First-principles data

formula & method & result \\
\hline
tetragonal silver tetrafluoroaurate (100) grown on orthorhombic strontium bismuth tantalate (100) & r2SCAN+rVV10 & shortest nearest-neighbor distance across the interface 2.37 angstrom; interface dipole (ID) -0.07 eV \\
cubic HfRu(110) grown on cubic scandium fluoride (110) & r2SCAN+rVV10 & shortest nearest-neighbor distance across the interface 2.02 angstrom; interface dipole (ID) -1.99 eV \\
P4/mmm TiAlN2(001) [rock salt (100)] on Pca21 ZrO2(110) & r2SCAN+rVV10 & shortest nearest-neighbor distance across the interface 1.89 angstrom; interface dipole (ID) -0.97 eV \\
hexagonal pentatitanium trisilicide (0001) grown on gallium selenide (0001) [P6$_3$/mmc] & r2SCAN+rVV10 & shortest nearest-neighbor distance across the interface 2.47 angstrom; interface dipole (ID) -1.76 eV \\
cubic FeCo(110) grown on tetragonal PZT 50/50 (100) [perovskite (110)] & r2SCAN+rVV10 & shortest nearest-neighbor distance across the interface 2.00 angstrom \\
hexagonal ZrNi$_3$(0001) grown on cubic indium antimonide (111)A & r2SCAN+rVV10 & shortest nearest-neighbor distance across the interface 2.41 angstrom; interface dipole (ID) 0.55 eV \\
cubic carbon(110) grown on chalcopyrite silver aluminum telluride (110) & r2SCAN+rVV10 & shortest nearest-neighbor distance across the interface 2.02 angstrom \\
hexagonal Nb$_2$AlC(0001) grown on orthorhombic AlGaN$_2$(100) [wurtzite (11-20)] & r2SCAN+rVV10 & shortest nearest-neighbor distance across the interface 2.17 angstrom; interface dipole (ID) 0.65 eV \\
tetragonal tin(100) grown on orthorhombic ScAlN$_2$(100) [wurtzite (11-20)] & r2SCAN+rVV10 & shortest nearest-neighbor distance across the interface 2.19 angstrom; interface dipole (ID) 2.09 eV \\
Fm-3m Cu(100) on P-3m1 PtS2(0001) & r2SCAN+rVV10 & shortest nearest-neighbor distance across the interface 2.22 angstrom; interface dipole (ID) -0.69 eV \\
pyrite-type copper disulfide (100) grown on cubic indium phosphide (100) & r2SCAN+rVV10 & shortest nearest-neighbor distance across the interface 2.18 angstrom; interface dipole (ID) -0.60 eV \\
hexagonal tantalum diboride (0001) grown on tetragonal Si$_3$Ge(112) [diamond structure (110)] & r2SCAN+rVV10 & shortest nearest-neighbor distance across the interface 2.53 angstrom; interface dipole (ID) 0.18 eV \\